Simulation summary

Nb on the Zr site (NbZr) in trigonal HfZr₂N₃ (#164) (1 in 8) was studied in PET-OMat-S (machine-learned potential), where its energy of substitution equals 1.65 eV. I on the Te site (ITe) (site 4 of 5) in trigonal HfPt₂SeTe₅ (#156) (1 in 20) was studied in PBE+D3(BJ), where its energy of substitution equals 0.37 eV. Bi on the Ge site (BiGe) in tetragonal ThGeSe (#139) (1 in 10) was studied in r2SCAN meta-GGA, where its energy of substitution equals 0.36 eV. Fe on the Cu site (FeCu) in trigonal Au₂Cu (#164) (1 in 9) was studied in DFT (PBE), where its energy of substitution equals 0.67 eV. P on the S site (PS) in trigonal Cd₃SSe₂ (#164) (1 in 4) was studied in DFT-LDA, where its energy of substitution equals 1.94 eV. Within PBE+D3(BJ), In substituting for Ge (site 1 of 2) in Ge2SiN4 (Cc) (1 in 8) (remark: doubtful: it includes the strain energy of another functional's geometry) is found to have an energy of substitution of 2.02 eV. Sb on the Si site (SbSi) (site 2 of 2) in monoclinic ordered Sn₀.₂₅Si₀.₇₅O₂ (#10) (1 in 12) was studied in r2SCAN meta-GGA, where its energy of substitution equals 6.62 eV. Within RPBE, Zn on the Li site (ZnLi) in rhombohedral NaLiNb₂O₆ (#146) (1 in 4) (remark: doubtful: it includes the strain energy of another functional's geometry) is found to have an energy of substitution of 2.99 eV. S on the Se site (SSe) (next to 2 Hg and 2 Zn) in orthorhombic MgZn₂HgSe₄ (#25) (1 in 16) was studied in DFT (PBE), where its energy of substitution equals -0.04 eV. Within MACE-MPA-0 (machine-learned potential), S substituting for N (3-fold site) in MgSiN2 (P3m1) (1 in 18) is found to have an energy of substitution of 0.95 eV. Within DFT-LDA, Bi on the Ge site (BiGe) in rhombohedral ordered Ge₀.₁Si₀.₉ (#160) (1 in 4) is found to have an energy of substitution of 1.59 eV. Within DFT (PBEsol), Zn on the In site (ZnIn) (site 2 of 2) in trigonal InB₂N₃ (#156) (1 in 8) is found to have an energy of substitution of -2.08 eV. Within DFT (PBEsol), Nb on the Mo site (NbMo) (site 1 of 2) in trigonal MoSiC₂ (#156) (1 in 8) is found to have an energy of substitution of -0.57 eV. Ta on the Mo site (TaMo) in orthorhombic Nb₂WMoS₈ (#25) (1 in 4) was studied in vdW-DF2 (remark: doubtful: it includes the strain energy of another functional's geometry), where its energy of substitution equals -0.78 eV. Within DFT (PBEsol), a vanadium substitutional in fcc ruthenium (1 in 27) is found to have an energy of substitution of -0.40 eV. Within DFT (PBEsol), Ga on the Al site (Ga_Al) in rhombohedral Al₃V₃N₈ (#146) (1 in 6) is found to have an energy of substitution of 1.84 eV. A Se substitutional (SeS) in trigonal sulfur (#152) (1 in 27) was studied in SevenNet-0 (machine-learned potential), where its energy of substitution equals 0.03 eV. Within DFT (PBE), Sn on the Al site (SnAl) in trigonal In₂AlAsSb₂ (#156) (1 in 4) is found to have an energy of substitution of 0.43 eV. Within revPBE, W on the Nb site (WNb) (3-fold site) in trigonal Ta₂NbN₃ (#143) (1 in 6) (remark: doubtful: it includes the strain energy of another functional's geometry) is found to have an energy of substitution of 1.77 eV. Within DFT (PBE), Cd on the Pb site (CdPb) in tetragonal Ca₂Au₂Pb (#127) (1 in 6) (remark: doubtful: it includes the strain energy of another functional's geometry) is found to have an energy of substitution of 0.07 eV. As on the Te site (AsTe) (site 3 of 7) in trigonal GeSc₂Sb₂Te₇ (#156) (1 in 21) was studied in rVV10, where its energy of substitution equals 1.39 eV. Ga on the In site (GaIn) in hexagonal Mo₃InSe₃ (#176) (1 in 4) was studied in r2SCAN meta-GGA (remark: doubtful: it includes the strain energy of another functional's geometry), where its energy of substitution equals 0.58 eV. Within r2SCAN meta-GGA, B on the Si site (BSi) (site 9 of 9) in triclinic ordered Sn₀.₂₅Si₀.₇₅ (#1) (1 in 18) (remark: doubtful: it includes the strain energy of another functional's geometry) is found to have an energy of substitution of 0.04 eV. Within PET-OMat-S (machine-learned potential), In substituting for Si (site 1 of 2) in TaNbSi2C4 (P3m1) (1 in 8) is found to have an energy of substitution of 1.75 eV.